Calculated properties

* Ba3ZrTi2O9 (Pmm2), +3.6% biaxial strain in the (001) plane: r2SCAN me* 0.88 m_e
* SnO2 (Pbcn), on the lattice of TiO2: r²SCAN+rVV10 me* 0.27 m_e; vs observed: unstrained SnO2 (P42/mnm): electron mass 0.3 m_e (density-of-states)
* BaPbTi2O6 (Pmm2), +2% uniaxial strain along [001]: r2SCAN (remark: doubtful) me* 0.75 m_e
* cadmium(II) chloride (CdCl2) (Ibam): PBE+D3(BJ) me* 0.43 m_e
* alpha-sodium disulfide, -2% biaxial strain in the (0001) plane: LDA me* 0.37 m_e
* γ-lithium aluminum oxide, +0.8% biaxial strain in the (001) plane: PBE me* 0.46 m_e
* MgZnSn2O6 (R3), on the lattice of CdZnSn2O6: PBE+D3 me* 0.19 m_e
* stannous oxide (SnO) (Pmn21): LAK me* 0.35 m_e
* TaVMoO8 (Cm): r2SCAN me* 1.24 m_e
* germanium(IV) nitride (Ge3N4) (I-43d): GLLB-SC me* 0.23 m_e
* Mg2TiSiO6 (R3), +1.6% biaxial strain in the (10-10) plane: LDA me* 1.98 m_e
* Sr2ZrSnO6 (P4/mmm), on the lattice of Ba2ZrSnO6: LDA me* 0.36 m_e
* BiIn2GaSe6 (R3), +3.6% shear strain between [11-20] and [0001]: PBE+D3(BJ) me* 0.24 m_e
* SnSi2O6 (C2): PBEsol me* 0.57 m_e
* AlB7P8 (Pmm2): r²SCAN+D4 me* 0.33 m_e
* Hf3TiS8 (P2/m), -0.75% biaxial strain in the (001) plane: PBE+D3(BJ) (remark: doubtful) me* 0.59 m_e
* Pb2ZrSiO6 (Amm2): r²SCAN+rVV10 me* 0.31 m_e
* MgCdZn6O8 (Cm), -0.5% biaxial strain in the (001) plane: LDA me* 0.16 m_e
* InGaAlP3 (Imm2), +2% biaxial strain in the (001) plane: revPBE me* 0.11 m_e
* Sc3In2N5 (I4/mmm), +2.25% uniaxial strain along [001]: r2SCAN me* 0.34 m_e
* PbSiCl6 (C2), +1.2% uniaxial strain along [100]: PBE+D3(BJ) me* 1.70 m_e
* InGa7Se7S (P3m1), +1.5% shear strain between [1-100] and [0001]: LDA me* 0.11 m_e
* HgMg5Te6 (Cm): PBEsol me* 0.15 m_e
* Li2SbNbO6 (R3): PBE me* 0.72 m_e